Computed values

| formula | symmetry | case | experiment | method | remark | result |
|---|---|---|---|---|---|---|
| unsupported orthorhombic TiO2(001) film (α-PbO2 type, Pbcn, 6 cation layers) | - | indexed on a 4.5 × 5.5 × 4.9 Å cell, 2×1 cell, with 2 HF taken up on each face per 50 Å² cell | - | one-shot HSE06 on r2SCAN+rVV10 orbitals and geometries | not checked against measurements | surface energy γ (mean of both faces, relative to the crystal and free HF at 0 K) 0.07 J m⁻²; average adsorption energy E_ads per HF molecule, referenced to the clean slab (negative if favourable) -1.687 eV |
| free-standing (001) slab of tetragonal (P42/nmc) Hf0.5Zr0.5O2 with 6 cation layers | - | indexed on a 3.6 × 3.6 × 5.2 Å cell, Hf and Zr in alternate planes, with 1 × (O added as a peroxide) on each face per 26 Å² cell | - | r2SCAN on r2SCAN+rVV10 geometries | not checked against measurements; it may have no barrier to the lower form; only metastable | surface energy γ (mean of both faces, relative to the crystal and free O2 at 0 K) 1.47 J m⁻²; relative energy (references: bulk monoclinic P21/c and free O2, 0 K) 504.4 meV per cation; size of the vacuum-level shift from one face to the other 0.00 eV |
| vacuum-separated HfO2 (111) slab containing 5 cation planes and constructed from the nonpolar orthorhombic structure (space group Pbcn) | - | indexed on a 4.9 × 5.7 × 5.2 Å cell, at -1.5% biaxial strain, bare | - | r2SCAN+rVV10 | not checked against measurements; it may have no barrier to the lower form; only metastable | surface energy γ (mean of both faces, relative to the equally strained crystal) 1.80 J m⁻²; E_rel (ref. bulk m-phase, P21/c, at zero strain) 662.2 meV per cation; E − E_min (E_min: lowest energy found for this film) 114 meV per cation; size of the vacuum-level shift from one face to the other 0.14 eV |
| vacuum-separated ZrO2 (011) slab containing 7 cation planes and constructed from the nonpolar orthorhombic structure (space group Pbcn) | - | indexed on a 5.0 × 5.6 × 5.2 Å cell, bare | - | LDA on r2SCAN+rVV10 geometries | not checked against measurements; the Pbcn crystal isn't quite a minimum; it may have no barrier to the lower form; only metastable | surface energy γ (mean of both faces) 1.68 J m⁻² |
| Co(335) surface | No. 225 | unreconstructed, vicinal to (111) | Co (Fm-3m): mean surface energy = 2.282 J/m² (high temperature, near melting point) | r2SCAN+rVV10 on rescaled PBEsol geometries | not checked against measurements | surface energy γ 2.95 J m⁻² |